When As1 La1 Pd1 Rh1 Sb1 (P4/nmm) is calculated with GGA-PBEsol (remark: without LO-TO splitting), the highest Γ-point phonon frequency is 262 cm-1.
When a neutral nitrogen vacancy defect in Ag1 Ba2 Ir1 N1 (P4/mmm) (supercell size: 30 atoms, reference: pure elements) is calculated with HSE06 (remark: doubtful: it includes the strain energy of another functional's geometry), the ΔEf is 3.72 eV.
When the (10-10) surface of Fe2Co2PtNi (P-3m1) (3.5 Å film) is calculated with GGA-PBEsol, the avg. NN distance rNN is 2.275 angstrom, the slab thickness between the outermost nuclei is 2.178 angstrom and the shortest interatomic contact is 2.173 angstrom.
We ran PBEsol+DMFT on a substitutional cobalt impurity at the iridium site in Ca3 Ge4 Ir2 (C2/m) (substituted fraction x = 1/8) and found that its maximum PM-phase persistent d-shell moment is 0.183 μ_B and its largest instantaneous d-electron local moment is 1.387 μ_B.
When a substitutional silver impurity at the copper site in Cu1 Ga2 V1 (P4/mmm) (substituted fraction x = 1/8) is calculated with r²SCAN, the DOS near EF (about ±0.4 eV) is 0.345 states/eV per atom.
When S2 Te3 Zn5 (I-4m2) is calculated with Stillinger-Weber (force field), the lowest ω_opt(Γ) (< 0 if imaginary) is 41.72 cm-1.
We ran HSE03 on a substitutional aluminum impurity at the platinum site in Cu1 Pt1 Zr4 (P4/mmm) (substituted fraction x = 1/4) and found that its DOS near EF (about ±0.4 eV) is 0.569 states/eV per atom.
When a neutral B interstitial in Sc2HfIr9 (P4/mmm) (24-atom cell) is calculated with r²SCAN, the DOS near EF (about ±0.4 eV) is 0.703 states/eV per atom.